Crystal	Space group	Theory	Remark	Result
TaVO5	No. 31	PBE0+D3(BJ)	-	calculated band gap 4.0 eV
SnZnO2	P4mm	PBE+D3(BJ)	doubtful	hole mass (harmonic mean over directions) 1.174 m_e